Computed values

Formula  Symmetry  System  Functional  Density of states N(E) averaged over approximately E$_F$ ± 0.4 eV [states/eV per atom]
NbWS$_2$Se$_2$  P3m1  neutral Nb monovacancy (V$_{Nb}$) (next to 6 Se), 48-atom supercell  r²SCAN  0.290
Mg$_2$NiAl$_3$  P6$_3$/mmc  Ca at the Mg position (Ca$_{Mg}$), x_Ca = 8.33%  GGA-PBEsol  0.325
beta-Cr$_2$N  P$\bar{3}$1m  -  MVS  1.037
La$_2$AsSb  C2/m  -  BEEF-vdW  0.181